At the Tersoff (force field) level, Si7C [Cm] shows an enthalpy of mixing ΔH_mix with respect to pure C2/m silicon and C2/m carbon of -29.05 meV per atom.